{"compound": "tetragonal Ag1 Pd8(100) slab", "space_group": "I4/mmm, no. 139", "system": "film 8.3 angstroms in thickness", "method": "EAM (force field)", "E_surf [J/m2]": 1.78}
{"compound": "monoclinic Ba2 Bi2 O2 Te3", "space_group": "C2/m, no. 12", "method": "SevenNet-0 (machine-learned potential)", "frequency of the lowest Γ-point optical mode (negative values denote imaginary frequencies) [cm^-1]": 31.37}
{"compound": "cubic AmP (americium monophosphide)", "space_group": "Fm-3m, no. 225", "system": "(001) face, film 14.0 angstroms in thickness", "method": "DFT (LDA)", "DOS near E_F (about ±0.2 eV) [states/eV per atom]": 1.569, "spin polarisation of the electronic states near the Fermi level [%]": 98.59, "largest on-site spin moment [μB]": 5.776}
{"compound": "tetragonal P1 S1 Zr1(100) slab", "space_group": "P4/nmm, no. 129", "system": "film 8.9 angstroms in thickness", "method": "DFT-r2SCAN", "E_surf [J/m2]": 1.17}